Calculated properties

With GGA-PBEsol, we obtain for a (001)-oriented surface of FeCoNi3 (Cmcm) (6.9-Å-thick slab) a surface energy per unit area of 2.76 J/m2. With PET-OMat-S (machine-learned potential), we obtain for a (110)-oriented surface of Cs2Pd3S4 (Fmmm) (10.8-Å-thick slab) a surface energy per unit area of 0.63 J/m2. With GGA-PBEsol, we obtain for the (100) surface of BaIrAs2 (Cmcm) (11.5 Å film) a DOS within ~0.2 eV of E_F of 0.467 states/eV per atom. Calculations on the (010) surface of Cd2ZnTe3 (Cc) (6.7 Å film) with bond-order (force field) yield a surface energy per unit area of 0.63 J/m2. With vdW-DF-cx, we obtain for a (10-10) thin film of ScPtSn (thickness ≈ 8 Å, Pd substituted for the outermost Pt) a DOS within ~0.2 eV of E_F of 0.869 states/eV per atom. With GFN1-xTB (tight binding), we obtain for SiGeC3 (Cm) a m_e* of 0.46 mₑ. Calculations on Hg6TeS5 (P1) with GGA-PBEsol yield an avg. distance from S to its 4 NNs of 2.744 angstrom. Calculations on a (001)-oriented surface of MgMnF4 (C2/c) (3.6-Å-thick slab) with vdW-DF2 yield a conduction band minimum below the vacuum level of 3.81 eV. Calculations on a (100)-oriented surface of AuCu (I41/amd) (11.3-Å-thick slab) with r²SCAN+D3(BJ)-ATM yield a work function of 4.64 eV. With r²SCAN+rVV10, we obtain for BaTl2S2 (R-3m) an average volume per atom of 30.9 A^3/atom. With GGA-PBEsol, we obtain for a (110) thin film of NbPt4Pd2 (about 11 Å thick, orientation given in the ordered crystal's axes, with nickel in place of the outermost palladium) a work function of 5.27 eV. Calculations on Pb substituting for Sc in Y2ScAlO6 (R-3) (1 in 4) with r²SCAN yield a theoretical largest gap near E_F of 2.059 eV and a theoretical energy gap between occupied and unoccupied states of 0.432 eV. With HSE, we obtain for Fe3Ni (R-3m) a magnetic moment per atom of 2.40 μ_B/atom. With SOGGA, we obtain for substitutional Se on the C site (Se_C) (next to 4 Mo and 2 W) in WMoC2 (Imm2) (substituted fraction x = 1/16) (remark: doubtful: it includes the strain energy of another functional's geometry) a ΔE_sub of 2.64 eV. Calculations on Sr2ZnNP (P21/m) with GGA-PBEsol yield a ΔH_f of -0.86 eV per atom. With r²SCAN, we obtain for a (100)-oriented surface of TiV2Mn (Immm) (5.8-Å-thick slab) (remark: doubtful) a DOS within ~0.2 eV of E_F of 0.875 states/eV per atom, a near-E_F spin polarization of 29.70 % and a largest single-site spin moment (m_max) of 4.156 Bohr magnetons. With GGA-PBEsol, we obtain for Ca2CuAl3 (P63/mmc) a ΔH_f of -0.31 eV per atom. With GGA-PBEsol, we obtain for a (11-20)-oriented surface of TaFeB4 (P6/mmm) (4.6-Å-thick slab) a surface energy per unit area of 2.94 J/m2. Calculations on substitutional Pb on the Bi site (Pb_Bi) in ZnBi2O4 (C2/m) (substituted fraction x = 1/8) with r²SCAN (remark: doubtful: the cell's symmetry or starting geometry may have kept it from a lower structure) yield an average bond length at the dopant site (3 nearest neighbors) of 2.271 angstrom. Calculations on TaSiGe2 (P-4m2) with r²SCAN yield a DOS within ~0.4 eV of E_F of 0.691 states/eV per atom. Calculations on CaAlGeO4F (C2/c) with GGA-PBEsol yield an ε_s of 10.0. With HSE, we obtain for a (110)-oriented surface of Zn3S2Se (Cmc21) (3.8-Å-thick slab) an ionisation energy of 6.86 eV. Calculations on substitutional Co on the Fe site (Co_Fe) in Ba3NbFe2O9 (P-3m1) (substituted fraction x = 1/4) with HSE (remark: doubtful: it includes the strain energy of another functional's geometry) yield a ΔE_sub of 1.59 eV. With r²SCAN, we obtain for a (11-20)-oriented surface of RbK2Bi (P-6m2) (12.4-Å-thick slab) a conduction band minimum below the vacuum level of 2.28 eV.